Calculated properties

BaY₂GeN₄ (No. 63), temperature: 600 K by DFT-r2SCAN => 3rd-order/2nd-order force ratio in percent for thermal displacements with classical statistics 21, four-phonon scattering as a percentage of all scattering of heat-carrying phonons 12, coherences' conductivity κC as a percentage of total lattice thermal conductivity 11